Relaxed structures from a DFT study of the reaction Si-H + H2 → Si-H + H2 of one molecule with one Si-H bond in hydrogenated amorphous silicon carbonitride (SiCN:H) with 21% H (modelled as Si46N32C26H28)

They can include metastable forms, forms that only their symmetry keeps from distorting, and reference structures, such as a clean host or a free molecule. Many lattices were held, and may come from another functional. Learned potentials proposed many of the starting structures, and made any amorphous part.

A cell of the film with the gas or its products, at a minimum along the reaction's path (26 C, 30 H, 32 N and 46 Si atoms), relaxed in r2SCAN+rVV10:
134
Lattice="11.1336 0.1343 0.0898 0.134 11.1444 -0.0813 0.0886 -0.0813 11.3627" pbc="T T T"
H 2.359 5.208 0.058
C 9.519 6.238 0.092
H 1.133 1.556 0.239
H 4.343 6.603 0.181
H 10.232 5.44 0.331
Si 7.754 5.889 0.361
C 10.947 10.086 0.429
C 4.793 10.625 0.42
H 8.558 1.421 0.462
Si 1.55 10.303 0.558
N 6.978 7.407 0.787
Si 3.489 1.044 0.946
C 1.628 0.928 0.991
Si 6.242 3.481 0.966
C 9.686 7.521 0.957
C 8.226 10.208 0.98
Si 6.657 11.15 1.063
Si 4.095 8.846 1.206
N 7.592 4.514 1.432
N 6.413 1.815 1.503
Si 8.012 8.504 1.579
H 4.961 5.338 1.81
Si 9.835 10.56 1.779
H 1.051 6.232 1.895
C 2.453 9.41 1.948
H 3.959 3.934 2.107
C 4.997 4.287 2.147
N 10.247 0.936 2.528
Si 10.116 7.229 2.631
Si 0.907 1.232 2.7
N 0.503 6.332 2.748
N 4.814 8.221 2.694
N 6.309 10.849 2.667
C 3.764 1.271 2.759
Si 5.549 1.239 2.943
Si 8.415 4.599 3.03
N 9.876 3.729 3.136
N 10.456 9.083 3.074
N 1.654 2.978 3.175
N 8.828 6.261 3.342
Si 1.123 9.257 3.342
Si 3.237 10.696 3.271
Si 5.868 9.443 3.412
C 7.543 8.65 3.572
Si 9.669 2.049 3.654
C 1.471 10.98 3.834
Si 0.31 3.741 4.04
Si 5.531 4.542 3.987
N 3.023 6.139 4.024
H 10.071 9.305 4.004
H 8.147 9.454 4.008
Si 3.091 2.482 4.074
Si 4.329 7.276 4.124
Si 1.369 6.535 4.204
C 5.843 6.321 4.436
Si 7.6 6.994 4.373
C 7.249 3.959 4.508
C 4.524 10.189 4.474
N 5.752 1.541 4.584
N 11.031 2.323 4.714
N 1.277 8.195 4.709
N 8.66 1.438 4.965
C 4.214 3.78 5.152
Si 7.144 2.209 5.252
Si 2.911 5.044 5.418
C 0.935 5.121 5.379
Si 4.52 0.639 5.45
N 2.905 1.403 5.46
H 5.791 6.165 5.529
Si 1.472 0.358 5.657
Si 10 2.013 6.024
H 10.056 4.386 5.982
N 8.202 6.472 5.955
C 3.902 7.94 5.978
H 6.419 8.899 6.057
Si 4.998 9.387 6.059
Si 7.793 4.766 6.19
Si 2.134 8.516 6.227
C 9.376 3.735 6.546
H 4.206 7.126 6.643
N 2.242 10.201 6.597
N 11.175 0.912 6.676
H 7.85 7.018 6.745
H 3.158 5.606 6.766
N 6.483 2.174 6.895
H 10.137 9.385 6.873
Si 5.287 3.468 6.965
C 5.024 11.02 6.98
Si 0.56 5.823 7.349
N 6.456 4.709 7.419
H 8.688 0.06 7.514
C 1.067 7.684 7.571
Si 3.343 10.862 7.821
Si 6.308 0.743 7.893
H 2.441 2.055 8.006
H 1.59 5.001 8.048
Si 10.808 9.095 8.175
Si 0.36 0.859 8.262
Si 9.781 3.874 8.298
C 8.032 0.252 8.379
N 4.378 3.163 8.409
C 2.164 1.144 8.54
H 3.562 3.761 8.537
N 10.276 5.539 8.483
H 1.728 7.581 8.454
N 10.448 2.32 8.764
N 3.934 9.796 9.039
N 11.122 10.66 9.005
N 8.335 3.526 9.162
Si 6.922 4.5 9.205
Si 8.816 1.862 9.348
C 9.621 8.35 9.427
N 5.627 0.884 9.527
H 2.369 1.324 9.598
Si 9.265 6.536 9.58
Si 8.339 9.85 9.592
H 3.228 9.394 9.651
Si 4.961 2.435 9.911
C 7.354 6.134 9.873
N 6.673 9.256 9.879
Si 5.279 10.397 9.993
H 3.772 7.608 10.32
N 6.057 3.611 10.544
Si 10.117 10.888 10.486
Si 6.353 7.638 10.574
H 0.819 7.513 10.662
H 2.289 9.796 10.681
C 9.376 1.445 11.028
C 4.518 7.534 11.118
Si 10.677 8.362 11.086
N 3.818 2.216 11.15
H 1.785 4.888 11.167
H 10.087 2.228 11.304
H 3.221 3.016 11.353

A cell of the film with the gas or its products, at a minimum along the reaction's path (26 C, 30 H, 32 N and 46 Si atoms), relaxed in r2SCAN+rVV10:
134
Lattice="11.1336 0.1343 0.0898 0.134 11.1444 -0.0813 0.0886 -0.0813 11.3627" pbc="T T T"
H 3.139 3.136 0.057
C 9.521 6.271 0.147
H 1.136 1.603 0.317
H 4.343 6.628 0.256
H 10.243 5.479 0.379
Si 7.759 5.918 0.422
H 8.559 1.458 0.521
C 10.954 10.119 0.484
C 4.793 10.654 0.478
Si 1.556 10.342 0.614
N 6.982 7.435 0.85
Si 3.494 1.078 1.01
Si 6.249 3.508 1.026
C 9.688 7.556 1.01
C 8.232 10.24 1.042
C 1.631 0.966 1.061
Si 6.662 11.178 1.121
Si 4.097 8.875 1.265
N 7.599 4.541 1.49
N 6.42 1.842 1.564
Si 8.017 8.535 1.636
Si 9.842 10.591 1.839
H 4.972 5.366 1.869
H 1.064 6.308 1.934
C 2.456 9.445 2.003
H 3.966 3.966 2.164
C 5.005 4.315 2.206
N 10.253 0.965 2.594
Si 10.12 7.261 2.683
N 6.308 10.873 2.723
Si 0.912 1.266 2.771
C 3.773 1.3 2.823
N 0.512 6.37 2.789
N 4.816 8.248 2.752
Si 5.558 1.265 3.005
Si 8.421 4.627 3.087
N 10.46 9.119 3.127
N 1.666 3.013 3.24
N 9.881 3.759 3.196
Si 3.246 10.725 3.331
N 8.835 6.29 3.397
Si 1.128 9.295 3.394
Si 5.872 9.467 3.47
C 7.549 8.678 3.63
Si 9.675 2.08 3.719
C 1.48 11.012 3.897
Si 5.535 4.569 4.046
Si 3.104 2.511 4.133
Si 0.315 3.779 4.099
N 3.024 6.169 4.08
H 10.075 9.339 4.058
H 8.151 9.482 4.066
Si 1.371 6.576 4.249
Si 4.331 7.301 4.181
Si 7.606 7.022 4.429
C 5.848 6.349 4.493
C 4.531 10.211 4.535
N 5.765 1.562 4.647
C 7.254 3.985 4.568
N 11.041 2.358 4.773
N 1.284 8.234 4.755
N 8.673 1.467 5.035
C 4.215 3.811 5.207
Si 7.153 2.235 5.317
C 0.922 5.183 5.424
Si 4.535 0.658 5.514
N 2.923 1.423 5.521
Si 2.902 5.074 5.473
H 5.797 6.194 5.586
Si 1.491 0.38 5.721
H 10.063 4.419 6.039
N 8.208 6.499 6.011
C 3.899 7.96 6.036
Si 10.019 2.047 6.089
H 6.419 8.912 6.119
Si 5 9.403 6.12
Si 7.799 4.794 6.248
Si 2.132 8.547 6.276
C 9.385 3.766 6.604
N 0.073 0.822 6.654
H 4.199 7.144 6.7
N 2.258 10.225 6.655
H 2.004 2.952 6.828
H 3.15 5.615 6.831
H 7.858 7.047 6.8
H 10.095 9.429 6.924
N 6.483 2.198 6.958
Si 5.29 3.495 7.024
C 5.029 11.037 7.045
H 1.679 3.463 7.268
Si 0.534 5.9 7.393
N 6.461 4.736 7.477
H 8.684 0.092 7.578
C 1.038 7.748 7.611
Si 3.355 10.85 7.897
Si 6.309 0.768 7.957
H 1.588 5.146 8.12
Si 10.781 9.142 8.219
Si 0.373 0.889 8.334
C 8.033 0.285 8.445
Si 9.788 3.911 8.355
H 2.56 2.038 8.472
N 4.381 3.193 8.472
N 10.264 5.582 8.531
H 1.688 7.637 8.502
H 3.614 3.852 8.614
C 2.171 1.06 8.733
N 10.459 2.356 8.824
N 3.966 9.762 9.087
N 11.097 10.694 9.054
N 8.344 3.559 9.219
Si 6.928 4.526 9.264
Si 8.826 1.896 9.408
C 9.616 8.383 9.483
N 5.615 0.905 9.585
Si 9.259 6.571 9.637
H 3.261 9.364 9.703
Si 8.338 9.879 9.658
H 2.272 0.976 9.818
C 7.351 6.161 9.935
N 6.68 9.28 9.948
Si 4.963 2.46 9.974
Si 5.283 10.411 10.053
H 3.774 7.619 10.385
Si 10.113 10.92 10.547
N 6.066 3.633 10.602
Si 6.353 7.661 10.638
H 0.822 7.541 10.716
H 2.305 9.855 10.733
C 9.38 1.478 11.089
Si 10.68 8.396 11.139
N 3.825 2.254 11.22
C 4.518 7.555 11.185
H 10.094 2.258 11.366

A cell of the film with the gas or its products, at a minimum along the reaction's path (26 C, 30 H, 32 N and 46 Si atoms), relaxed in r2SCAN+rVV10:
134
Lattice="11.2786 -0.0256 -0.1867 -0.0251 11.1966 0.0234 -0.1869 0.023 10.8884" pbc="T T T"
N 6.555 1.063 0.183
Si 1.87 2.674 0.208
H 0.11 6.139 0.212
Si 4.689 0.879 0.307
Si 3.616 5.75 0.256
Si 7.042 5.457 0.469
H 2.38 8.016 0.515
C 0.82 1.139 0.597
Si 0.42 4.729 0.572
C 3.42 7.695 0.692
H 1.514 0.326 0.88
Si 9.07 2.982 0.902
N 7.645 3.92 0.991
H 5.156 4.163 1.038
C 2.271 4.441 1.006
Si 6.93 8.342 1.018
N 7.651 9.949 0.997
C 5.229 5.27 1.105
N 10.417 4.028 1.38
N 7.771 6.846 1.391
H 10.518 10.372 1.352
Si 10.711 0.634 1.585
Si 7.484 0.228 1.848
H 4.522 0.987 1.763
H 7.107 3.652 1.814
C 8.941 1.391 1.938
N 5.74 8.531 2.238
H 2.55 1.3 2.345
Si 4.034 8.234 2.395
Si 2.61 3.942 2.774
Si 10.47 4.512 3.038
Si 5.163 5.496 2.975
C 2.705 2.088 3.074
Si 8.109 6.433 3.078
H 9.438 8.994 3.256
N 9.841 6.103 3.37
N 3.362 9.595 3.373
C -0.057 1.039 3.479
N 6.922 5.155 3.454
N 4.143 6.902 3.455
H 3.635 1.896 3.602
Si 9.555 1.783 3.689
C 0.973 4.171 3.731
N 4.057 4.365 3.67
C 6.714 10.82 3.654
Si 6.535 8.877 3.751
N 9.294 3.509 3.876
Si 1.152 2.277 4.046
C 10.031 9 4.182
Si 4.726 10.45 4.287
H 7.036 2.791 4.5
Si 10.582 7.212 4.541
C 7.596 7.549 4.458
Si 10.746 10.732 4.497
Si 7.75 4.069 4.579
Si 2.521 9.633 5.011
H 5.423 2.908 5.087
Si 4.288 7.431 5.099
C 5.362 8.934 5.11
C 9.403 0.684 5.189
N 0.888 6.848 5.152
Si 7.68 0.028 5.344
H 5.938 1.267 5.317
Si 1.166 5.145 5.275
H 10.528 3.783 5.397
Si 4.182 4.652 5.399
C 3.605 11.176 5.525
Si 8.792 8.435 5.556
N 5.146 6.04 5.681
C 0.936 10.408 5.67
N 1.301 2.121 5.753
H 4.014 2.473 5.945
C 4.896 3.131 6.019
Si 6.791 6.444 5.952
Si 2.013 0.632 6.094
N 6.584 1.11 6.088
C 11.075 4.421 6.106
N 2.689 5.015 6.107
C 2.939 8.16 6.113
N 9.773 7.084 6.158
H 8.364 2.56 6.347
H 9.01 2.927 6.313
C 7.823 4.961 6.308
C 7.893 9.761 6.51
Si 6.208 9.05 6.695
Si 9.655 5.406 6.791
Si 1.417 7.434 6.784
H 3.54 8.582 6.931
Si 9.774 0.98 7.026
Si 0.674 3.026 7.075
Si 5.871 2.185 7.259
N 6.637 7.499 7.33
Si 3.961 11.017 7.323
H 8.441 1.137 7.581
Si 0.615 10.231 7.551
N 5.067 9.791 7.689
N 10.74 2.17 7.783
N 0.657 8.571 7.832
N 10.26 10.688 7.808
C 2.157 0.175 7.927
Si 2.604 4.979 7.881
N 1.362 6.15 7.955
H 11.115 8.181 8.129
C 4.619 1.294 8.176
C 2.117 3.261 8.181
Si 7.7 4.421 8.237
Si 8.658 10.028 8.201
N 9.429 4.588 8.394
N 6.976 2.806 8.458
Si 2.944 1.714 8.745
H 5.343 9.841 8.656
H 4.321 6.38 8.916
H 1.118 6.52 8.869
H 5.119 0.794 9.003
Si 7.174 7.497 8.974
N 8.684 8.445 8.958
Si 10.182 3.172 9.091
H 1.577 3.561 9.088
H 3.429 8.626 9.118
C 3.787 5.475 9.247
H 5.959 5.699 9.233
N 7.602 11.084 9.229
H 4.518 4.654 9.32
C 7.031 5.693 9.472
Si 7.515 1.602 9.676
H 9.147 8.459 9.872
N 9.013 2.402 10.153
N 0.299 3.582 10.215
C 6.098 8.429 10.175
Si 4.249 8.77 10.338
H 0.336 0.912 10.448
N 3.159 1.871 10.49
Si 6.502 10.381 10.456
N 4.667 10.47 10.66

A cell of the film with the gas or its products, at a minimum along the reaction's path (26 C, 30 H, 32 N and 46 Si atoms), relaxed in r2SCAN+rVV10:
134
Lattice="11.2786 -0.0256 -0.1867 -0.0251 11.1966 0.0234 -0.1869 0.023 10.8884" pbc="T T T"
N 6.584 1.044 0.231
H 0.158 6.13 0.246
Si 4.711 0.84 0.333
Si 1.912 2.662 0.252
Si 3.664 5.74 0.301
Si 7.088 5.452 0.509
C 0.86 1.129 0.648
Si 0.468 4.721 0.612
H 2.429 8.006 0.55
C 3.469 7.684 0.731
H 1.55 0.314 0.934
Si 9.115 2.98 0.941
N 7.695 3.92 1.027
C 2.317 4.432 1.046
N 7.694 9.94 1.029
H 5.204 4.154 1.08
Si 6.976 8.332 1.061
C 5.277 5.261 1.153
N 10.464 4.026 1.422
N 7.81 6.833 1.444
H 10.552 10.37 1.409
Si 10.746 0.633 1.634
H 4.494 0.863 1.781
H 7.147 3.638 1.838
Si 7.521 0.219 1.882
C 8.973 1.391 1.98
N 5.784 8.525 2.279
H 2.585 1.302 2.385
Si 4.079 8.226 2.436
Si 2.648 3.945 2.818
H 6.114 2.187 2.862
H 5.517 2.64 2.89
Si 5.21 5.488 3.027
C 2.738 2.09 3.114
Si 10.521 4.519 3.078
Si 8.151 6.414 3.128
H 9.469 9 3.308
N 9.888 6.108 3.414
N 3.402 9.585 3.412
C -0.028 1.049 3.527
N 6.97 5.124 3.518
N 4.192 6.897 3.502
Si 9.587 1.795 3.729
H 3.655 1.88 3.659
N 4.089 4.369 3.719
C 6.759 10.803 3.693
C 1.019 4.181 3.773
Si 6.579 8.861 3.797
N 9.354 3.516 3.919
Si 1.187 2.284 4.087
C 10.06 9.011 4.235
Si 4.766 10.436 4.323
C 7.636 7.528 4.507
Si 10.774 10.751 4.547
H 7.164 2.741 4.642
Si 7.82 4.042 4.646
Si 10.619 7.219 4.589
Si 2.555 9.633 5.048
H 5.556 2.972 5.144
Si 4.331 7.426 5.147
C 9.421 0.722 5.236
N 0.928 6.862 5.197
C 5.404 8.925 5.152
Si 1.208 5.158 5.317
Si 7.706 0.037 5.383
H 5.907 1.213 5.39
Si 4.218 4.651 5.448
H 10.56 3.784 5.464
Si 8.825 8.429 5.606
C 3.644 11.173 5.559
N 5.192 6.033 5.731
C 0.972 10.419 5.706
N 1.349 2.131 5.792
H 4.128 2.441 5.912
Si 6.845 6.411 5.998
Si 2.056 0.638 6.13
N 6.596 1.091 6.132
C 4.969 3.144 6.052
C 11.125 4.433 6.149
N 2.729 5.023 6.153
N 9.809 7.079 6.206
C 2.978 8.165 6.155
C 7.891 4.912 6.369
C 7.929 9.764 6.548
Si 6.25 9.039 6.737
Si 9.707 5.397 6.846
Si 1.452 7.449 6.83
H 3.58 8.59 6.971
Si 9.791 1.023 7.06
Si 0.72 3.039 7.111
Si 5.921 2.188 7.3
N 6.698 7.486 7.365
Si 4.003 11.015 7.358
H 8.461 1.275 7.584
Si 0.639 10.253 7.585
N 5.104 9.783 7.728
N 10.77 2.2 7.804
N 10.277 10.724 7.837
Si 2.644 4.989 7.928
N 0.676 8.591 7.867
C 2.193 0.183 7.962
N 1.41 6.17 8.005
C 4.657 1.297 8.207
C 2.158 3.269 8.222
Si 8.693 10.033 8.236
Si 7.756 4.405 8.289
H -0.141 8.22 8.352
N 7.01 2.805 8.514
N 9.483 4.6 8.46
H 5.377 9.859 8.694
Si 2.983 1.72 8.778
H 1.165 6.539 8.92
H 5.158 0.803 9.036
H 4.373 6.373 8.965
Si 7.231 7.489 9.013
N 8.734 8.453 8.997
Si 10.225 3.174 9.134
H 1.615 3.563 9.13
H 3.481 8.574 9.144
C 3.835 5.47 9.293
H 6.009 5.697 9.27
N 7.641 11.089 9.261
H 4.561 4.643 9.359
C 7.081 5.686 9.512
Si 7.551 1.599 9.724
H 9.191 8.477 9.914
N 9.057 2.394 10.194
C 6.152 8.412 10.213
N 0.346 3.567 10.261
Si 4.3 8.743 10.362
H 0.377 0.899 10.499
N 3.197 1.86 10.525
Si 6.545 10.367 10.485
N 4.709 10.446 10.655

A cell of the film with the gas or its products, at a minimum along the reaction's path (26 C, 30 H, 32 N and 46 Si atoms), relaxed in r2SCAN+rVV10:
134
Lattice="10.6766 -0.1583 -0.1676 -0.1569 11.6929 0.0446 -0.16 0.0459 11.3852" pbc="T T T"
H 2.231 1.393 0.214
Si 6.603 5.118 0.161
H 1.883 7.589 0.176
Si 3.768 9.506 0.162
C 6.725 11.121 0.162
C 3.702 11.3 0.293
H 7.48 0.311 0.418
H 1.239 4.662 0.398
N 5.662 6.614 0.43
Si 4.741 2.939 0.481
H 1.442 11.052 0.763
H 10.55 6.943 1.223
C 9.504 7.273 1.237
H 7.033 3.05 1.333
C 6.209 3.778 1.342
Si 9.38 9.088 1.409
N 4.925 9.029 1.513
H 9.867 0.567 1.659
N 3.91 2.073 1.738
Si 6.184 10.27 1.784
H 8.965 6.628 1.929
Si 5.02 7.332 1.925
H 2.639 7.984 1.943
Si 3.989 0.348 1.995
Si 1.059 11.12 2.169
H 2.644 6.274 2.275
H 0.517 1.801 2.363
H 5.987 4.029 2.382
C 7.78 9.472 2.357
N 0.116 9.686 2.425
C 0.07 0.808 2.478
C 3.171 7.209 2.504
H 6.294 0.804 2.591
H 3.954 2.596 2.618
H 6.96 6.01 2.667
C 5.672 -0.04 2.946
H 3.866 4.765 2.964
H 8.096 10.283 3.047
N 2.55 11.447 3.106
C 6.306 6.681 3.239
H 8.882 4.28 3.312
Si 7.415 8.206 3.68
H 1.425 4.29 3.777
Si 10.426 8.917 3.816
H 9.03 4.446 4.026
N 3.946 4.786 3.978
Si 10.29 0.354 4.058
H 8.601 1.9 4.071
N 9.088 7.822 4.223
H 0.985 8.335 4.194
Si 2.958 7.628 4.342
N 8.713 0.93 4.369
H 1.448 1.935 4.638
Si 5.252 5.791 4.633
N 10.017 10.349 4.64
H 6.258 1.939 4.758
Si 2.36 4.883 4.772
Si 2.989 11.13 4.784
Si 5.89 0.509 4.939
N 6.49 9.075 4.868
N 4.41 7.147 5.131
C 3.312 9.334 5.059
N 0.688 1.555 5.201
N 1.828 6.532 5.162
H 7.56 6.496 5.569
Si 4.946 8.669 5.559
N 4.287 0.445 5.676
Si 8.805 7.228 5.833
N 1.777 11.09 5.973
Si 8.662 0.799 6.095
H 9.492 2.942 6.112
H 2.125 2.932 6.165
C 2.514 3.934 6.328
Si 10.009 9.804 6.314
C 5.584 5.182 6.384
Si 7.033 9.654 6.432
H 6.538 4.658 6.546
Si 0.896 7.027 6.55
Si 2.192 9.561 6.545
C 6.947 11.555 6.451
Si 1.071 0.649 6.633
N 9.982 6.219 6.606
N 0.671 8.758 6.564
N 8.832 2.426 6.696
C 8.58 8.787 6.903
Si 4.312 3.927 7.017
C 9.933 11.522 6.966
H 7.726 5.953 7.273
C 5.578 8.785 7.31
Si 4.155 0.948 7.463
N 4.992 2.442 7.637
Si 5.604 6.812 7.683
Si 2.083 4.681 8.026
C 2.221 0.955 8.145
C 1.48 6.423 8.22
C 7.368 6.465 8.162
Si 6.985 0.27 8.266
C 2.814 9.481 8.291
Si 8.954 2.669 8.406
N 3.674 4.515 8.448
Si 10.267 5.941 8.372
Si 8.271 7.997 8.582
Si 4.628 9.752 8.582
N 9.159 4.396 8.738
C 5.049 11.556 8.745
N 7.397 1.913 8.844
Si 9.719 11.558 8.762
N 10.162 1.547 9.075
Si 1.97 10.972 9.069
N 8.11 11.015 9.105
Si 5.878 2.65 9.231
C 4.452 6.869 9.223
Si 2.641 7.709 9.169
N 1.29 3.797 9.259
Si 7.682 5.106 9.334
Si 1.177 2.083 9.372
C 9.834 7.432 9.491
N 0.347 10.629 9.474
C 6.09 4.357 9.82
Si 4.416 5.101 9.791
C 7.325 8.344 10.206
N 4.73 9.279 10.269
Si 5.576 7.792 10.428
Si 0.091 9.142 10.389
Si 5.146 0.171 10.613
N 5.12 1.912 10.611
Si 7.79 10.111 10.559
Si 1.928 3.839 10.929
Si 8.649 7.152 10.945
C 1.943 8.472 10.88
N 1.667 2.149 11.009
N 7.991 5.593 10.963
N 3.597 4.287 11.15
N 9.423 9.751 11.206

A cell of the film with the gas or its products, at a minimum along the reaction's path (26 C, 30 H, 32 N and 46 Si atoms), relaxed in r2SCAN+rVV10:
134
Lattice="11.2932 -0.0652 0.0186 -0.0687 11.1147 0.2766 0.0202 0.2723 11.0325" pbc="T T T"
N 8.824 1.536 0.19
C 5.488 1.407 0.412
N 8.26 5.793 0.42
Si 1.472 2.729 0.471
N 2.67 10.954 0.526
Si 6.941 9.108 0.618
C 5.251 9.797 0.689
Si 9.903 2.829 0.786
C 4.561 4.459 0.814
Si 2.937 5.428 0.885
N 11.079 10.839 0.879
H 10.836 7.277 0.972
Si 4.327 8.211 1.133
N 11.212 6.356 1.186
H 9.2 8.923 1.274
C 8.535 9.804 1.307
C 6.003 7.315 1.381
N 0.106 2.298 1.488
Si 4.578 2.705 1.485
C 2.823 2.223 1.569
Si 5.732 0.083 1.746
Si 2.795 0.426 1.913
Si 5.642 5.357 1.911
Si 0.019 0.651 2.148
H 10.592 4.247 2.118
Si 8.375 5.326 2.101
C 9.585 3.895 2.273
N 6.992 4.354 2.301
H 2.493 2.72 2.491
N 7.056 0.312 2.666
N 3.522 8.301 2.691
C 2.263 5.722 2.801
Si 0.401 6.201 2.793
N 1.441 0.089 2.917
Si 8.444 10.678 3.013
N 8.044 6.812 3.068
C 4.206 11.088 3.113
C 9.931 0.708 3.342
C 5.067 2.722 3.319
Si 6.324 7.315 3.257
H 11.224 4.879 3.356
C 5.035 5.965 3.481
Si 9.787 2.593 3.646
Si 6.847 3.223 3.622
Si 3.473 6.853 3.646
Si 4.119 9.438 3.835
H 1.79 3.168 3.925
C 10.752 7.269 4.035
H 11.209 8.267 4.117
N 5.788 8.779 4.092
Si 4.612 1.133 4.252
N 8.209 2.525 4.293
Si 4.84 4.323 4.335
Si 2.2 4.532 4.292
Si 8.889 7.585 4.356
C 8.587 9.524 4.59
Si 1.786 11.011 4.898
N 6.353 4.163 4.952
N 2.85 9.621 5.062
Si 6.768 9.757 5.18
C 5.92 0.269 5.328
C 3.017 1.204 5.283
N 10.51 2.995 5.339
N 1.077 5.166 5.338
Si 9.709 10.948 5.34
H 2.609 2.201 5.417
N 3.569 4.438 5.436
N 3.442 7.118 5.44
H 6.729 0.976 5.528
Si 0.045 6.535 5.574
N 7.957 6.756 5.65
Si 8.855 2.611 5.891
H 0.277 0.932 5.995
Si 7.071 5.224 5.969
C 0.21 10.986 5.955
H 3.261 0.847 6.297
Si 2.586 8.4 6.255
N 8.919 0.857 6.381
Si 0.26 4.076 6.381
H 7.727 7.435 6.383
Si 3.899 5.821 6.541
H 6.753 9.09 6.51
N 8.178 4.046 6.569
C 0.857 7.847 6.554
H 5.38 11.201 6.585
H 0.091 8.596 6.77
H 0.379 10.442 6.891
N 5.692 5.729 7.002
C 10.68 5.496 7.084
Si 9.239 4.648 7.72
Si 0.805 6.53 7.849
N 1.176 3.577 7.928
H 6.885 7.795 8.004
Si 8.876 1.051 8.118
C 2.681 5.996 8.066
C 3.155 8.804 8.056
H 4.255 8.783 8.137
H 5.839 10.092 8.197
C 9.677 2.755 8.311
H 4.551 3.344 8.34
Si 6.624 6.386 8.307
H 2.871 9.843 8.281
H 6.498 0.925 8.543
N 8.215 5.652 8.675
H 6.118 9.834 8.838
Si 2.509 4.399 8.948
N 7.35 1.216 9.015
H 4.284 0.403 9.137
Si -0.001 3.075 9.119
H 9.047 2.881 9.195
N 4.178 3.781 9.187
H 10.443 10.575 9.179
Si 2.558 7.497 9.328
C 0.66 7.164 9.543
N 9.593 11.045 9.489
H -0.015 8.023 9.646
H 8.192 8.765 9.645
H 1.058 10.61 9.593
N 5.905 6.181 9.836
N 1.065 2.054 10.078
Si 5.417 4.528 10.207
Si 8.442 4.892 10.208
N 7.033 3.779 10.31
N 7.429 8.515 10.261
C 10.299 4.308 10.39
Si 1.211 0.375 10.506
Si 7.17 2.075 10.544
H 4.342 6.968 10.522
Si 4.404 0.33 10.615
Si 0.242 5.773 10.743
C 1.789 4.714 10.798
Si 6.968 7.033 10.932
C 3.412 7.347 10.997
Si 9.487 11.3 11.239

A cell of the film with the gas or its products, at a minimum along the reaction's path (26 C, 30 H, 32 N and 46 Si atoms), relaxed in r2SCAN+rVV10:
134
Lattice="11.2932 -0.0652 0.0186 -0.0687 11.1147 0.2766 0.0202 0.2723 11.0325" pbc="T T T"
N 8.773 1.556 0.195
C 5.44 1.423 0.419
N 8.206 5.819 0.426
Si 1.422 2.748 0.48
N 2.624 10.975 0.528
Si 6.886 9.135 0.616
C 5.2 9.816 0.718
Si 9.852 2.85 0.793
C 4.513 4.475 0.827
Si 2.889 5.447 0.899
N 11.032 10.858 0.888
H 10.794 7.306 0.983
N 11.161 6.381 1.2
Si 4.282 8.228 1.153
H 9.144 8.941 1.278
C 8.482 9.824 1.312
C 5.956 7.331 1.397
N 0.056 2.316 1.495
Si 4.528 2.721 1.494
C 2.773 2.24 1.577
Si 5.682 0.103 1.761
Si 2.747 0.443 1.921
Si 5.596 5.377 1.922
H 10.547 4.266 2.124
Si 8.328 5.349 2.109
Si 11.264 0.603 2.175
C 9.539 3.917 2.28
N 6.947 4.374 2.314
H 2.444 2.736 2.5
N 7.007 0.337 2.681
N 3.478 8.319 2.709
C 2.213 5.744 2.814
Si 0.351 6.229 2.808
N 1.392 0.104 2.925
Si 8.391 10.697 3.023
N 8.002 6.832 3.079
C 4.157 11.109 3.127
C 9.882 0.727 3.35
C 5.019 2.739 3.327
Si 6.28 7.333 3.274
H 11.164 4.912 3.374
C 4.989 5.982 3.494
Si 6.798 3.24 3.633
Si 9.739 2.615 3.655
Si 3.429 6.871 3.662
Si 4.076 9.458 3.85
H 1.731 3.191 3.933
C 10.705 7.301 4.054
H 11.157 8.302 4.132
N 5.742 8.798 4.117
Si 4.56 1.154 4.267
N 8.164 2.547 4.304
Si 4.789 4.338 4.344
Si 2.148 4.553 4.302
Si 8.839 7.606 4.373
C 8.535 9.546 4.604
Si 1.739 11.028 4.907
N 6.298 4.171 4.968
N 2.81 9.643 5.077
Si 6.719 9.784 5.203
C 2.962 1.227 5.292
Si 9.661 10.969 5.347
C 5.864 0.292 5.351
H 2.548 2.222 5.42
N 10.464 3.019 5.351
N 3.517 4.455 5.444
N 1.03 5.192 5.35
N 3.407 7.136 5.454
H 6.672 1.001 5.551
Si 0.01 6.569 5.589
N 7.887 6.779 5.659
Si 8.811 2.635 5.902
H 0.228 0.954 5.995
Si 7.015 5.241 5.978
C 0.161 11.005 5.963
H 3.204 0.875 6.309
Si 2.562 8.421 6.271
N 8.874 0.878 6.39
Si 0.21 4.105 6.393
H 7.628 7.465 6.375
N 8.133 4.075 6.573
Si 3.85 5.834 6.552
C 0.835 7.874 6.569
H 6.708 9.143 6.554
H 5.33 11.209 6.609
H 0.078 8.633 6.771
H 0.327 10.468 6.903
N 5.637 5.733 7.016
C 10.634 5.533 7.097
Si 9.191 4.681 7.726
H 9.188 8.852 7.743
N 1.123 3.603 7.939
Si 0.765 6.56 7.865
H 9.327 8.131 7.895
H 6.793 7.817 8.014
Si 8.827 1.073 8.125
C 2.637 6.015 8.079
C 3.129 8.838 8.075
H 4.23 8.877 8.174
C 9.623 2.783 8.316
H 4.498 3.368 8.348
Si 6.562 6.404 8.316
H 2.786 9.862 8.292
H 6.438 0.976 8.525
N 8.161 5.681 8.682
N 7.295 1.215 9.02
Si 2.458 4.419 8.961
H 4.273 0.381 9.141
Si 11.238 3.033 9.147
H 8.987 2.911 9.196
N 4.125 3.796 9.199
H 10.387 10.589 9.186
Si 2.526 7.519 9.341
N 9.551 11.077 9.5
C 0.625 7.192 9.56
H 8.076 8.802 9.604
H 1.008 10.632 9.6
H 11.248 7.989 9.687
N 5.851 6.194 9.848
N 1.014 2.076 10.085
Si 5.365 4.542 10.219
Si 8.389 4.916 10.215
N 6.984 3.794 10.311
N 7.343 8.543 10.252
C 10.249 4.333 10.398
Si 1.162 0.397 10.512
Si 7.119 2.09 10.549
H 4.3 6.985 10.542
Si 4.363 0.339 10.625
C 1.739 4.735 10.812
Si 0.196 5.798 10.756
Si 6.911 7.058 10.937
C 3.369 7.366 11.014
Si 9.44 11.32 11.248
